PBE run on MgAg2La (Fm-3m) finished: electronic density of states near the Fermi level (within about 0.2 eV) = 0.887 states/eV per atom, ⟨v_F⟩ = 4.153 10⁵ m/s